Compound, Space group, Method, Result
Cu2La3S6, "I4/mmm, tetragonal", r²SCAN, nearest neighbours (Cu–S) 2.31 Å; nearest neighbours (La–S) 2.82 Å
AlPdCsF6, "Pnma, orthorhombic", r²SCAN, nearest neighbours (Al–F) 1.80 Å; nearest neighbours (Pd–F) 2.14 Å; nearest neighbours (Cs–F) 3.00 Å
Sc2CoGa, P4/mmm, r²SCAN, nearest neighbours (Sc–Co) 2.75 Å; nearest neighbours (Sc–Ga) 2.89 Å
InBa, "Cmmm, orthorhombic", r²SCAN, nearest neighbours (In–In) 3.10 Å; nearest neighbours (Ba–In) 3.66 Å